Ni₁₂O₁₃ (R3̄) by HSE → calculated E_gap 0.00 eV
BaMgMo₃O₈ (P6₃mc) by r2SCAN+U → net spin moment 0.00 μB per atom
Na₃NbO₄ (P2/c) by r2SCAN+rVV10 → crystal density 3.95 g/cc, E_hull (compound itself excluded from the hull) 8 meV per atom, cohesive energy (E_coh) 5.16 eV/atom [experimental value: Na3NbO4 (cubic): density 3.83 g/cm³]
BiSbTeSe2 (R3m) by r²SCAN → crystal density 6.56 g/cc, E_hull (compound itself excluded from the hull) 51 meV per atom, cohesive energy (E_coh) 2.69 eV/atom
orthorhombic SrPbO₃ by r²SCAN → net spin moment 0.00 μB per atom
Cs₂CuAuO₂ (P4₂/mnm) by r2SCAN+U → V/N 25.7 Å^3/atom
Sm₅Ir₃ (P4/ncc) by r²SCAN → heat of formation -0.78 eV/atom
Y₅HfN₆ (C2/m) by phonons alone in r2SCAN, at 300 K → electron MFP at 300 K from r²SCAN 14.7 nm